First-principles data

## W(110) surface carrying 10.6 adsorbed nitrogen atoms per nm², with no termination before adsorption, simulation cell with a 0.85 nm² cross-section parallel to the surface
r2SCAN+rVV10 results
remark: a rebuilt layer, which a real surface needn't reach; from a provisional projection
mean ICOHP of the intact back bonds to W before the modification (surface W bonded to 2 N of the added atoms): -2.60 eV
mean ICOHP of the intact back bonds to W after the modification (surface W bonded to 2 N of the added atoms): -1.96 eV